First-principles data

RPBE at r2SCAN's lattice predicts that Ge_In–N_O in c-In2O3 (defect charge 0, C1 point symmetry) has a d(N–Ge) at the defect of 1.921 angstrom.